crystal, space group, system, theory, remark, highest Γ-point phonon frequency [cm-1], observed
fluorite TiO2, Fm-3m, -, r2SCAN, without LO-TO splitting, 595, "TiO2 (rutile, P42/mnm): highest zone-centre phonon = 826 cm⁻¹ (single crystal, B2g mode)"
Ga₈TeSe₇, No. 156, -0.75% uniaxial deformation along [11-20], PET-MAD-S 1.6+D3(BJ) (machine-learned potential), without LO-TO splitting, 309, -